DFT results

Task: estimate the rev-vdW-DF2 on r²SCAN+rVV10 geometries result for one Pb atom on a free-standing octahedral (1T) ZrS$_{2}$ monolayer missing one S atom from the upper face and a nearest S atom from the lower face (remark: the same calculation in r2SCAN+rVV10 missed its lab check; the empty opening is metastable).
Answer: E$_{sheet}$ + E$_{free}$ atom − E$_{sheet}$+atom at the most stable site 2.82 eV and ΔE at the most stable site, relative to an adatom on the defect-free sheet -0.23 eV

Q: What does HSE06 on r²SCAN+rVV10 geometries give for anatase TiO$_{2}$ with 6 Ti replaced by Hf in a supercell of 8 formula units (a single unstressed quasi-random cell) (remark: the same calculation in r2SCAN+rVV10 missed its lab check; these methods wrongly put other TiO2 phases below rutile)?
A: The relative energy (rutile = 0) is -79.9 meV per formula unit.

Q: What does r²SCAN give for an In atom (bonded to 6 O; 2.49 Å from the defect) at interstitial H (charge +1; as a hydroxyl; nearest metals Zn at 2.4 Å, Zn at 2.4 Å, In at 2.5 Å, Zn at 2.8 Å and In at 2.9 Å) in amorphous 5:1:6 indium-gallium-zinc oxide (remark: such values missed their lab check, which had only other elements; a learned potential made the glass)?
A: The ¹¹⁵In NMR quadrupolar coupling parameter C_Q is 281 MHz and the quadrupolar asymmetry parameter η$_{Q}$ is 0.74.

Q: What does DD-RSH-CAM give for vanadium replacing Mg in MgO (remark: less sure for a partly filled d or f shell; the host's gap may be too wide; this method missed its lab check)?
A: The (+3/+2) level relative to the valence band maximum is 0.88 eV, the (+3/+2) level's depth below the conduction band minimum is 7.65 eV, the (+2/+1) level relative to the valence band maximum is 2.48 eV, the (+2/+1) level's depth below the conduction band minimum is 6.05 eV, the (+1/0) level relative to the valence band maximum is 4.93 eV and the donor ionization energy (+1/0) is 3.59 eV.

Task: estimate the HSE06 on r²SCAN geometries result for an In atom (bonded to 5 O; 3.78 Å from the defect) at an O vacancy holding one H (charge +1; as H on metal; the missing O was bonded to 1 In, 1 Ga and 1 Zn; nearest metals Ga at 1.8 Å, Zn at 2.1 Å, In at 2.4 Å, Zn at 3.0 Å and Ga at 3.5 Å) in am-InGaZnO$_{4}$ (remark: such values missed their lab check, which had only other elements; a learned potential made the glass; includes a lasting rearrangement of the glass; the sign means little, as η is near 1).
Answer: ¹¹⁵In NMR quadrupolar coupling parameter C_Q 194 MHz

Task: estimate the r²SCAN ΔSCF result for a complex of C in an interstitial position and a substitutional N impurity in Si (charge -1, atom: Si with 1 N at 1.76 Å, 1 C at 1.94 Å and 2 Si at 2.38 to 2.65 Å, 1.8 Å from the defect) (remark: such values missed their lab check; one k-point can split like atoms by about 0.3 eV; the frozen core may make Si's shifts 10 to 20% too large).
Answer: ΔE$_{B}$(Si 2p) relative to the perfect crystal -0.17 eV, initial-state contribution to the Si 2p core-level shift relative to the perfect crystal 0.02 eV and core-hole screening component of the silicon 2p XPS chemical shift vs. the defect-free crystal -0.19 eV

Task: estimate the harmonic transition-state theory on rev-vdW-DF2 result for CH$_{3}$C(CH)OH* → CH$_{2}$C(CH)OH* + H* on Rh(111) (remark: this method missed its lab check on barriers).
Answer: log₁₀ of the forward rate constant k$_{f}$ (s⁻¹) at 200 °C 8.2, log₁₀ of the forward rate constant k$_{f}$ (s⁻¹) at 300 °C 9.0, log₁₀ of the forward rate constant k$_{f}$ (s⁻¹) at 400 °C 9.6 and common logarithm of the rate constant of the back reaction in s⁻¹ per site, at 300 °C and unit coverages 6.5

Q: What does HISS give for the dangling orbital on indium coordinated by two As and one O in the vicinity of the interface that HfO$_{2}$ forms with the In-terminated (001) surface of InAs (0.3 Å into the InAs from interface 1, the upper cation-terminated (001) face of InAs against HfO2, total charge 0, reaction: In• + H2O → In-OH + H) (remark: one path at one site in one model; the released atom ends up bonded, not free; an end point may not be fully relaxed; not checked against measurements)?
A: The energy of the initial state with respect to the neutral dangling bond plus free H$_{2}$O is -0.34 eV.

Task: estimate the r²SCAN+rVV10 result for the etch step *AlBr + *Br → AlBr2(g) (the Al is an adatom, and takes Br from the terrace) on (110) surface of NiAl with 1.1 terrace Br per nm² (0.92 nm² surface cell) (remark: not checked against measurements; a higher saddle may lie on the way).
Answer: kinetic barrier 0.18 eV and transition-state energy relative to the adsorbed products 0.29 eV

Task: estimate the rev-vdW-DF2 result for the loss of one H atom from adsorbed CH$_{3}$NCH$_{2}$CHN(CH$_{3}$)CH$_{3}$ to the Ni/Si-terminated NiSi(111) surface, leaving CH$_{3}$NCH$_{2}$CHN(CH$_{2}$)CH$_{3}$* and H*.
Answer: carbon-hydrogen distance in the activated complex (bond being broken) 1.79 Å, ν‡ (magnitude of the imaginary frequency, fixed slab) 323 1/cm, net QTAIM charge on the adsorbate in the transition state -1.41 e and ZPE correction to the forward barrier -0.18 eV

Q: What does B2GP-PLYP-D3(BJ)//ωB97X-D3(BJ) give for gaseous RhCp(NMe3) (name: (cyclopentadienyl)(trimethylamine)rhodium) (remark: not checked against measurements)?
A: The vertical ionization energy is 5.68 eV and the ionization energy (adiabatic) is 5.35 eV.

Q: What does rev-vdW-DF2 give for a parallel bilayer of SnS2 on GaSe midway between AbbA BcA and AbbA CaB stacking (sites lettered from the bottom, anions in capitals, strained to a common lattice) (remark: not checked against measurements)?
A: The electrostatic potential jump from the vacuum below to the vacuum above is -112.0 mV.

Task: estimate the transition-state theory on optB88-vdW//r²SCAN+rVV10 result for the reaction MeSO3H → O3SMe* + H* (by O-H scission, opening one of the surface's Si-N bonds; MeSO3H = methanesulfonic acid) on a-Si$_{3}$N$_{4}$ with 4.3 NH$_{2}$/nm² and 4.3 NH/nm² (1.16 nm² slab cell, gas phase at 10 Pa) (remark: r2SCAN+rVV10 missed its lab check on sticking probabilities; a higher saddle may lie on the way; its edge-sharing tetrahedra may be unusually reactive; one patch of a glass that a learned potential made; the product can fall back, so it assumes a further step that takes 1 s; the slab has a lower form; with estimated vibrations).
Answer: log10 of the site-normalized net reaction rate in s⁻¹ at 150 °C, with competing channels neglected 1.6, log10 of the site-normalized net reaction rate in s⁻¹ at 250 °C, with competing channels neglected -1.2, log10 of the site-normalized net reaction rate in s⁻¹ at 350 °C, with competing channels neglected -3.2 and log10 of the site-normalized net reaction rate in s⁻¹ at 450 °C, with competing channels neglected -4.7

Task: estimate the RPBE result for interstitial O at the (8 $\bar{9}$ 1 5)/(4 $\bar{3}$ $\bar{1}$ $\bar{1}$5) asymmetric grain boundary (86°) of hcp Ru (MLFF-screened site, rank 74 out of 143 counting from the most stable, areal solute concentration 0.97 atoms/nm²) (remark: not checked against measurements).
Answer: E$_{seg}$ relative to the most stable site in bulk Ru (negative if bound) -0.89 eV

Q: What does r²SCAN+rVV10 give for tris(dimethylamino)(methyl)silane adsorbed on bare (111) face of copper (0.88 nm² supercell)?
A: The change in the cell's dipole moment on adsorption (positive if its positive end points outward) is 0.99 e Å, the adsorption-induced change in work function, ΔW is -2.03 eV, the zero-point energy correction to the adsorption energy is 0.06 eV and the harmonic ΔS of adsorption at 250 °C and 1 bar is -235 J/(mol K).

Q: What does LAK on r²SCAN geometries give for an In atom (bonded to 5 O and 1 H; to 5 O without the defect; 1.91 Å from the defect) at interstitial H (charge -1; as H on metal; nearest metals In at 1.8 Å, In at 1.9 Å, Zn at 3.1 Å, In at 3.3 Å and Ga at 3.3 Å) in amorphous 4:1:1 indium-gallium-zinc oxide (remark: such values missed their lab check, which had only other elements; a learned potential made the glass; usually not the lowest form at this charge)?
A: The ¹¹⁵In NMR quadrupolar coupling parameter C_Q is 170 MHz.

Q: What does ωB97M-V/SMD//B3LYP-D4 give for the transition state in the aqueous cleavage of the Si-C bond of Si(OH)3-CH2SiH3 (a cluster model of SiC or SiCO) by water (1 further explicit water, in pure water, direct path with no adduct; at this point: Si-O forms, Si-C breaks and H transfer)?
A: The bond order (Wiberg) of the Si–C linkage to the departing fragment is 0.26, the partial charge on the central Si from IAO population analysis is 1.90 e, the IAO-derived partial atomic charge on the C being displaced is -1.20 e and the Si-O Wiberg bond order (forming bond) is 0.53.

Q: What does ωB97M-V//ωB97X-D3(BJ) give for the gas-phase dissociation Sr(O2CH)2⁺ (rearranged) → Sr(O2CH)⁺ + O2CH (remark: not checked against measurements)?
A: The ΔE of dissociation at 0 K is 1.19 eV.

Task: estimate the ωB97M-V/SMD//B3LYP-D4 result for the cleavage of the Si–C bond in Si(OH)$_{3}$-CH$_{2}$CH$_{2}$SiH$_{3}$ (model cluster for SiC or SiCO) by aqueous F⁻ (3 added explicit waters, c(etchant) = 1 mol/L, along the associative path) (remark: this method missed its lab check; the change with temperature is unreliable).
Answer: Gibbs free energy barrier at 80 °C (largest rise from the reactants or any preceding minimum) 178.1 kJ/mol and base-10 logarithm of the per-bond Eyring rate in s⁻¹ at 80 °C and an etchant concentration of 1 mol L⁻¹ -13.5

Q: What does r²SCAN give for N replacing O in monoclinic HfO$_{2}$ (O site with 3 Hf ligands, mean bond length 2.08 Å, net spin moment 1 μB when the charge is +2 and 0 μB when it is +1, metastable geometry at charge +2) (remark: one charge is never the lowest (negative U); from an extrapolated curve; such values missed their lab check)?
A: The relaxation energy in charge state +2, from the equilibrium geometry of charge state +1 is 1.14 eV and the Huang–Rhys factor in charge state +2, starting from the geometry of charge state +1 is 28.

Task: estimate the r²SCAN result for an extra Sb atom in hydrogenated amorphous silicon carbonitride (SiCN:H) with 39% H (charge 0, mean over cells) (remark: the glass is a bond-switching model).
Answer: Bader charge of Sb at the start of migration 0.31 e, total magnetization at the starting point of the migration path 1 μB, nearest-neighbor distance of Sb in the initial state of migration 2.19 Å and initial-state strain energy of the glass matrix for migration 2.52 eV

Q: What does ωB97M-V/SMD//B3LYP-D4 give for the aqueous reaction HCl + S(GeH3)(GeH2OH) → GeH2Cl(OH) + SH(GeH3) (undissociated molecules at 1 mol/L in pure water, no explicit solvent) (remark: checked against only a few measurements)?
A: The Gibbs free energy change for the reaction at 25 °C is -32.9 kJ/mol and the electronic energy of reaction is -26.1 kJ/mol.

Q: What does HSE06 on r²SCAN geometries give for an O atom (bonded to 2 In and 1 Zn; 3.09 Å from the defect) at an O vacancy (charge 0; the missing O was bonded to 1 In and 3 Zn; nearest metals Zn at 1.5 Å, Zn at 1.6 Å, In at 2.0 Å, Zn at 3.1 Å and Ga at 3.6 Å) in amorphous 2:1:2 indium-gallium-zinc oxide (remark: such values missed their lab check; a learned potential made the glass)?
A: The C_Q(¹⁷O) is 5.45 MHz.

Task: estimate the CCSD(T)//ωB97X-D3(BJ) result for gas-phase negative ion formation via e⁻ + CHF$_{2}$CN → CHFCN + F⁻ (parent molecule: difluoroacetonitrile) (remark: not checked against measurements).
Answer: 0 K thermochemical limit for the reaction 1.23 eV

Q: What does r²SCAN on r²SCAN+rVV10 geometries give for a C atom (in C2H5Al; bonded to 2 H, C and Al) of reacted AlEt3 (split into C2H5Al (on O) and 2 × C2H5 (on Al)) on bare α-Al2O3(0001) (coverage 0.73 per nm²) (remark: other products may be lower)?
A: The ground-state q$_{Bader}$(C) is -0.71 e, the Q$_{Bader}$ of C (final state, incl. core-hole charge) is -1.34 e and the Bader electrons gained by the adsorbate upon core-hole creation (overestimates the charge transfer) is 0.13.

Task: estimate the ωB97M-V without VV10//ωB97X-D3(BJ) result for gaseous RuCpEt(CO)2 (name: dicarbonyl(cyclopentadienyl)(ethyl)ruthenium).
Answer: μ 2.98 D

Q: What does r²SCAN+rVV10//rev-vdW-DF2 give for the reaction SiH2F2* → SiHF2* + H* on Si-terminated tetragonal MoSi2(112) (remark: the same calculation in rev-vdW-DF2 missed its lab check; the barrier may be too low, as DFT didn't follow the whole path)?
A: The forward barrier E$_{a}$,fwd, referenced to the adsorbed reactant is 0.32 eV and the transition-state energy referenced to the vapor-phase reactant is 0.05 eV.

Task: estimate the transition-state theory on r²SCAN-D4//PBE0-D3(BJ) result for the gas-phase reaction Hf(tBu)(OMe)3 → HfH(OMe)3 + Me2C=CH2 (remark: not checked against measurements).
Answer: base-10 logarithm of the high-pressure limiting rate constant (in s⁻¹) at 200 °C -2.4, base-10 logarithm of the high-pressure limiting rate constant (in s⁻¹) at 300 °C 0.4 and base-10 logarithm of the high-pressure limiting rate constant (in s⁻¹) at 400 °C 2.3

Q: What does PBEsol give for wurtzite Al$_{0.75}$Sc$_{0.25}$N with substitutional Zn (2.08% of cations) and substitutional O (2.08% of anions) (fully relaxed Al$_{35}$Sc$_{12}$ZnN$_{47}$O supercell, one special quasi-random structure) (remark: the same calculation in r2SCAN+rVV10 missed its lab check)?
A: The ε$_{xx}$^∞ (x ⊥ c) is 5.21 and the high-frequency dielectric constant parallel to the c axis is 5.46.

Task: estimate the transition-state theory on RPBE//r²SCAN+rVV10 result for the reaction SiH3CH3(g) → SiH2CH3* + H* (dissociative adsorption) at the two atoms of one dimer (bare Ge and bare Ge) on H/Si(001)-(2×1), H-covered everywhere but the reaction site (2.36 nm² surface cell) (remark: r2SCAN+rVV10 missed its lab check on barriers).
Answer: log₁₀ of the rate of crossing the barrier from the gas, per free site, in s⁻¹, at p = 1 Torr and T = 400 °C -3.7, log₁₀ of the rate of crossing the barrier from the gas, per free site, in s⁻¹, at p = 1 Torr and T = 600 °C -2.4, log₁₀ of the rate of crossing the barrier from the gas, per free site, in s⁻¹, at p = 1 Torr and T = 800 °C -1.5 and log₁₀ of the rate of crossing the barrier from the gas, per free site, in s⁻¹, at p = 1 Torr and T = 1000 °C -0.9

Task: estimate the r²SCAN+rVV10 result for the reaction SiCl3CH3(g) → SiCl2CH3* + Cl* (dissociative adsorption) at two neighbouring atoms of a step's edge (bare Si and bare Si) on bilayer-stepped 4H-SiC(000$\bar{1}$), otherwise H-saturated (2.62 nm² surface cell) (remark: this method missed its lab check on barriers; a barrierless path may exist; a higher saddle may lie on the way; a spin crossing wasn't calculated; a structure isn't fully relaxed; its electronic state is in doubt).
Answer: saddle-point energy relative to the separated reactants 0.06 eV

Q: What does HSE06-D3(BJ)//r²SCAN+rVV10 give for the reaction GeH4(g) → GeH3* + H* (dissociative adsorption) at the two atoms of one dimer (bare Si and bare Si) on clean Si(001)-2x1, one subsurface P just under the site (2.36 nm² surface cell) (remark: r2SCAN+rVV10 missed its lab check on barriers; its electronic state is in doubt)?
A: The E$_{a}$ (relative to the adsorbed state) is 0.29 eV, the saddle-point energy relative to the separated reactants is -0.24 eV and the reverse barrier height E$_{b}$,rev is 2.32 eV.